Calculated properties

## amorphous WO3, reaction W-O + HBr → W-Br + H-O of one molecule with one W-O bond, at one 2.02 Å bond picked for a low transition state, with the attacked W bonded to 5 O, and the leaving O to 2 W at an angle of 145° to the bond
PBE0-D3(BJ) on r²SCAN+rVV10 geometries results
remark: a learned potential made the glass; its cells are open ones, with large voids
calculated zone-centre energy gap of the cell prior to the molecule's arrival: 4.34 eV

## (100) surface of β-ZrF4 with one ZrF4 unit added, ligand transfer F* + SiCl3(CH3) → Cl* + SiFCl2(CH3), which hands Cl to the added Zr atom (originally bonded to 6 F), 1.54 nm² cell
transition-state theory on rev-vdW-DF2//r²SCAN+rVV10 results
remark: r2SCAN+rVV10 missed its lab check on barriers
log10(rate/s⁻¹) per free site, from the gas at 1 Torr and 150 °C: -3.8
log10(rate/s⁻¹) per free site, from the gas at 1 Torr and 250 °C: -3.1
log10(rate/s⁻¹) per free site, from the gas at 1 Torr and 350 °C: -2.6
log10 of the kinetic constant in s⁻¹ for the adsorbed molecule passing over the barrier at 150 °C: 4.4
log10 of the kinetic constant in s⁻¹ for the adsorbed molecule passing over the barrier at 250 °C: 5.8
log10 of the kinetic constant in s⁻¹ for the adsorbed molecule passing over the barrier at 350 °C: 6.8

## oxidation of the Ge-Ge bond in the Ge(GeH3)2(OH)-GeH3 cluster (a model for germanium) by H2O2 in the presence of HCl in aqueous medium, 3 further explicit waters, etchant at 1 mol/L, its parts already together, one-step oxidation
ωB97M-V/SMD//B3LYP-D4 results
remark: this method missed its lab check
free energy of the pre-reaction complex with respect to the isolated reactants at 25 °C: 0.4 kJ/mol
ΔG_TS relative to separated reactants, 2 Ge-O bond formations, Ge-Ge scission and O-O scission, 25 °C: 128.2 kJ/mol
Gibbs energy ΔG of the post-reactive complex relative to the reactants at infinite separation (25 °C): -366.5 kJ/mol

## monoclinic (P21/c) Hf0.5Zr0.5O2 with Ti on 12.5% of the cation sites, clamped to the polar phase's (001) plane at 0% biaxial strain, in its own lowest orientation, one quasi-random Hf14Zr14Ti4O64 cell
DFT (LDA) results
remark: not checked against measurements
energy relative to the polar orthorhombic Pca2_1 film: -46.2 meV per formula unit

## amorphous In-Zn-O with In:Zn = 2:1, In atom (bonded to 5 O and 1 H; to 6 O without the defect; 2.26 Å from the defect) at an O vacancy holding two H (charge 0; as two H on metals; the missing O was bonded to 4 In; nearest metals In at 2.1 Å, In at 2.3 Å, In at 2.4 Å, In at 2.8 Å and Zn at 3.7 Å)
DFT (r2SCAN) results
remark: such values missed their lab check, which had only other elements; a learned potential made the glass
nuclear quadrupole interaction constant C_Q(¹¹⁵In): -150 MHz
η_Q: 0.42

## amorphous indium gallium zinc oxide with an atomic ratio of In:Ga:Zn = 5:1:6, O atom (bonded to 3 In and 1 Zn; 2.58 Å from the defect) at an O vacancy with one H 2.5 Å away (charge -1; as H on metal; the missing O was bonded to 3 In; the metals nearest to the vacant site are In at 1.9 Å, In at 2.2 Å, In at 2.4 Å, In at 2.5 Å and Ga at 3.6 Å)
DFT (r2SCAN) results
remark: such values missed their lab check; a learned potential made the glass; it may ionize in a larger cell; metals trap two of the electrons, and in HSE06 such forms are almost never as stable as charge +1; includes a lasting rearrangement of the glass
oxygen-17 quadrupolar coupling C_Q: 2.23 MHz
η_Q: 0.88

## polar Pca2₁ phase of ZrO2 with 12.5 cat.% Ti, clamped to the polar phase's (001) plane at 0% biaxial strain, in its own lowest orientation, one quasi-random Zr28Ti4O64 cell
DFT-PBEsol results
remark: not checked against measurements
energy relative to the polar orthorhombic Pca2_1 film: 0.0 meV per formula unit

## amorphous Ga-Zn-O with Ga:Zn = 5:1, O atom (bonded to 3 Ga; 2.58 Å from the defect) at interstitial H (charge -1; as a hydroxyl; nearest metals Ga at 2.4 Å, Ga at 2.5 Å, Ga at 2.9 Å, Ga at 3.0 Å and Ga at 3.2 Å)
HSE06 on r²SCAN geometries results
remark: such values missed their lab check; a learned potential made the glass; metals trap two of the electrons; includes a lasting rearrangement of the glass
oxygen-17 quadrupolar coupling C_Q: 3.39 MHz

## transfer of one O atom from adsorbed cyclo[CH(O)CHCHCHCHCH] to the W(110) surface to leave adsorbed C6H6
rev-vdW-DF2 results
remark: not checked against measurements
energy of reaction with all species adsorbed separately: -1.84 eV

## an N vacancy near the interface of SiO2 on GaN(1-100), 1.7 Å into the GaN from interface 1, at a site bonded to 4 Ga
HISS results
remark: one site in one model; one charge is only metastable; includes a wider rearrangement of the stack; the same calculation in HSE06 missed its lab check
(-1/-2) charge transition level above the VBM of GaN: 4.85 eV

## aqueous-phase scission of the silicon–oxygen bond in Si(OSiH3)(OH)2-OH (a molecular model for SiO2) by the H2F3⁻ ion, 3 further explicit waters, etchant at 1 mol/L, associative path
ωB97M-V/C-PCM//B3LYP-D4 results
remark: this method missed its lab check
free energy of activation ΔG_act (25 °C, max. rise from reactants or any prior minimum): 47.8 kJ/mol
log10 of the pseudo-first-order Eyring rate constant per bond in s⁻¹ at 25 °C and 1 mol/L etchant: 4.4

## ordered Ga0.25Al0.75P (P-43m), Cu_Ga center, an ordered alloy
DD-RSH-CAM results
remark: less sure for a partly filled d or f shell; this method missed its lab check
acceptor ionization energy (-/0): 0.44 eV
acceptor level (-/0) below E_c: 2.02 eV
double acceptor level (2-/-) above E_v: 1.84 eV
double acceptor level (2-/-) below E_c: 0.62 eV

## beta-silicon nitride, Ir_i center, charge +2, spin 1/2, about Ci symmetry, nucleus: N with 3 Si at 1.78 to 1.81 Å and 1 Ir at 2.26 Å, 2.26 Å from the atom with the most spin, mean of 2 alike
PBEsol on HSE06 geometries results
¹⁴N isotropic hyperfine coupling constant: 2.72 MHz
¹⁴N anisotropic hyperfine constant b (A∥ = a + 2b): 0.48 MHz
¹⁴N nuclear quadrupole coupling constant: 0.91 MHz
∫(ρ↑ − ρ↓) dV over the atom's Voronoi cell: 0.005 electrons

## a single Mg adatom on Ge(100)-(2×1), with one H on each dimer atom
transition-state theory on rev-vdW-DF2 with r²SCAN+rVV10's prefactor results
remark: the same calculation in r2SCAN+rVV10 missed its lab check on barriers
rate constant k_hop(25 °C) per path, easiest direction: 2.4e+10 s⁻¹
rate constant k_hop(100 °C) per path, easiest direction: 6.8e+10 s⁻¹

## Al7BN8 (Cm), Pt on B's site, an ordered alloy
hybrid DFT (HSE06) results
spectral width of the emission at room temperature (e⁻ capture, initial q = 0): 0.58 eV

## second transition state in the aqueous cleavage of the Si-N bond of Si(SiH3)3-NHSiH3 (a cluster model of silicon-rich nitride) by OH⁻, 3 further explicit waters, etchant at 1 mol/L, associative path; at this point: Si-N breaks and H transfer
ωB97M-V/SMD//B3LYP-D4 results
Wiberg bond order (WBO) of the silicon–nitrogen bond to the leaving group: 0.40
IAO charge on the central Si atom: 0.50 e
leaving N atom charge (IAO): -1.05 e